Calculated properties

Calculations on BaCaVO(PO₄)₂ (space group P2₁/c) with r2SCAN+U yield a quadrupole coupling size (Ca) of 1.71 MHz, a highest NQR line (Ca) of 0.340 MHz, a field gradient Vzz (V) of 6.25 ×10²¹ V/m², a field gradient's asymmetry (V) of 0.15, a quadrupole coupling size (V) of 7.86 MHz and a highest NQR line (V) of 1.68 MHz.
With DFT-r2SCAN, we obtain for La₄Ga₂O (space group I4/mmm) an electrons per atom (filled shells, La 5d) of 1.9, a band centre from the Fermi level (filled shells, La 5d) of -1.85 eV, an electrons per atom (filled shells, La 4f) of 0.1, a band centre from the Fermi level (filled shells, La 4f) of -1.88 eV, an electrons per atom (filled shells, Ga 4s) of 1.2 and a band centre from the Fermi level (filled shells, Ga 4s) of -5.66 eV.